Calculated properties

## Mg2Co5SiB2 (P4/mbm, No. 127)
r2SCAN results
r²SCAN relative adsorption energy ΔΔE_ads(H2O − NH3): 0.13 eV

## Mo4GaSi7 (Pm, No. 6), slab: large
r2SCAN results
r²SCAN relative adsorption energy ΔΔE_ads(H2O − NH3): 0.20 eV